{"formula": "TiO₂-B", "xc": "PBE", "remark": "doubtful", "directionally averaged hole effective mass (harmonic mean) [mₑ]": 3.687, "observed": "TiO2 (anatase, I41/amd): hole mass 0.8 m_e (298 K)"}
{"formula": "LaScAl2O6", "sg": "I-42m", "xc": "PET-OMat-S (machine-learned potential)", "remark": "without LO-TO splitting", "highest optical phonon frequency at Γ [cm⁻¹]": 746}
{"formula": "ordered Sn₀.₅Ge₀.₅S₀.₂₅Te₀.₇₅", "sg": "Cm, no. 8", "xc": "PET-MAD-S 1.6 (machine-learned potential)", "compression modulus [GPa]": 28}
{"formula": "WNiAl2", "sg": "Fm-3m", "xc": "r²SCAN", "near-Fermi-level density of states (DOS, window half-width ≈ 0.2 eV) [states/eV per atom]": 0.769, "average Fermi velocity [10⁵ m/s]": 3.990}
{"formula": "AgAuCsCl₃", "sg": "Ama2, no. 40", "case": "+3.6% (001) biaxial strain", "xc": "MACE-MPA-0 (machine-learned potential)", "strain energy per atom [meV per atom]": 4.148, "average in-plane normal stress (+ tensile, − compressive) [GPa]": 0.480}
{"formula": "BaCsClBr₂", "sg": "P4/mmm, no. 123", "xc": "PBE", "calculated density [g/cm³]": 3.184, "⟨d_NN⟩ [angstrom]": 3.346, "cell parameter a [angstrom]": 6.362, "unit cell dimension c [angstrom]": 5.997, "mean bond length between the Ba site and its 6 nearest neighbours [angstrom]": 3.120}
{"formula": "ZrCe₂O₆", "sg": "P3̄m1, no. 164", "xc": "CHGNet 0.3.0 (machine-learned potential)", "E − E(Immm) [meV per atom]": 1.90}
{"formula": "PtHfSe₂Te₂", "sg": "Pm, no. 6", "xc": "optB88-vdW", "ΔH_f [eV/atom]": -0.7}
{"formula": "ordered AlP₀.₅As₀.₅", "sg": "R3m, no. 160", "xc": "r2SCAN+D3(BJ)", "m_e* [mₑ]": 0.32}
{"formula": "ordered LiTa₀.₅Nb₀.₅O₃", "sg": "R3, no. 146", "case": "R3 ordering, 75% unlike pairs", "xc": "PBE", "configurational energy relative to the ordered R3 structure containing 25% unlike pairs [meV per atom]": 40.48}
{"formula": "IrCoNiPdSi8", "sg": "R3m", "xc": "r2SCAN+rVV10", "ΔH_f [eV/atom]": -0.4}
{"formula": "ordered TiNCl₀.₅Br₀.₅", "sg": "Pmm2, no. 25", "xc": "LDA (VWN)", "calculated direct gap E_g,dir [eV]": 0.501}
{"formula": "Co5Ni2Cu", "sg": "P3m1", "xc": "r²SCAN", "remark": "doubtful: it includes the strain energy of another functional's geometry", "ΔH_f [eV/atom]": 0.0}
{"formula": "GaInHgSe₄", "sg": "Aem2, no. 39", "xc": "PBEsol", "calculated direct gap E_g,dir [eV]": 0.287}
{"formula": "Zn₈AgV₃", "sg": "P4/mmm, no. 123", "xc": "MACE-MPA-0 (machine-learned potential)", "remark": "without LO-TO splitting", "highest optical phonon frequency at Γ [cm⁻¹]": 239}
{"formula": "Cu3AgBr4", "sg": "P-43m", "xc": "PBE", "average volume per atom [Å³/atom]": 25}
{"formula": "AlGa₅As₆", "sg": "Cm, no. 8", "case": "+1.6% [001] uniaxial strain", "xc": "PBEsol", "directionally averaged hole effective mass (harmonic mean) [mₑ]": 0.077, "strain energy per atom [meV per atom]": 1.910, "uniaxial stress (tension positive) [GPa]": 1.712}
{"formula": "MnCaO₂", "sg": "R3̄m, no. 166", "xc": "PBE", "remark": "not the ground state", "ΔH_f [eV/atom]": -2.1}
{"formula": "FePd₂Co", "sg": "Cm, no. 8", "xc": "revPBE", "net spin moment [μ_B/atom]": 1.4}
{"formula": "ordered GeS₀.₅Se₀.₅", "sg": "R3̄m, no. 166", "xc": "r²SCAN", "ΔH_f [eV/atom]": -0.1}
{"formula": "RhPtAl2", "sg": "P4/mmm", "xc": "PET-MAD-S 1.6 (machine-learned potential)", "average volume per atom [Å³/atom]": 14}
{"formula": "β-GaS", "sg": "P63/mmc", "xc": "GW (G0W0@PBEsol)", "calculated energy band gap [eV]": 2.4, "observed": "band gap 2.5 eV"}
{"formula": "GeSi₂O₆", "sg": "C222, no. 21", "case": "+1.2% (001) biaxial strain", "xc": "PBEsol", "longest Si–neighbour distance in the first coordination sphere [angstrom]": 1.622, "(001) out-of-plane strain [%]": -1.519}
{"formula": "NiPtFe", "sg": "P3m1, no. 156", "case": "+1% (0001) biaxial strain", "xc": "r²SCAN", "net spin moment [μ_B/atom]": 1.3}